Calculated properties

compound & symmetry & system & functional & remark & E_surf [J m-2] \\
\hline
BaSrTi₂O₆ (BST50) & Fm3̄m & (1 1 0) facet & r2SCAN meta-GGA & - & 1.22 \\
V₃₂N₃ & P2/m & (1 0 1̄) facet & r2SCAN meta-GGA & - & 2.83 \\
Ca₄(CN₂)N₂ & Pnma & (2 0 1) facet & r²SCAN+rVV10 & may be polar & 1.02 \\
orthorhombic perovskite HoGaO₃ & - & (1 2 0) facet & r2SCAN meta-GGA & - & 1.60 \\
MgZrRh2 & P63/mmc & (11-23) surface & r2SCAN meta-GGA & - & 1.71 \\
MgZn₂O₃ & Cmc2₁ & (3 1 0) facet & r2SCAN meta-GGA & - & 1.24 \\
BaLaAu3 & Cmcm & (111) surface & r2SCAN meta-GGA & - & 0.67 \\
Ti₄V₂Ga₂Ge₄C₃ & Cmc2₁ & (0 0 1) facet & r2SCAN meta-GGA & - & 1.53 \\
HfTiSi₄ & Amm2 & (1 0 2) facet, alternative termination & r2SCAN meta-GGA & - & 1.60 \\
KLa₂InO₅ & I4/mcm & (2 1 3) facet & r2SCAN meta-GGA & - & 0.90 \\
cubic pyrochlore yttrium pyrogermanate & - & (1 1 1) facet & DFT (PBEsol) & may be polar & 1.61 \\
NaWO₃ & Cmcm & (0 1 0) facet & r2SCAN meta-GGA & - & 0.46 \\